DFT results

r²SCAN predicts that TiZrSiGe (space group Pm, #6) has a formation energy from the elements of -0.78 eV atom⁻¹.
MS-B86bl gives the (10-10) facet of Cu2ScMg (space group P63/mmc, #194) (slab thickness = 3.8 Å) a work function φ of 3.22 eV.
MACE-MPA-0 (machine-learned potential) predicts that the (100) facet of Ni5Fe2 (space group C2/m, #12) (slab thickness = 5.0 Å) has a surface energy of 2.30 J/m².
HSE06 predicts that the (10-10) facet of Al6ZrSc2 (space group P6/mmm, #191) (slab thickness = 6.6 Å) (remark: doubtful: it includes the strain energy of another functional's geometry) has a surface energy of 1.36 J/m².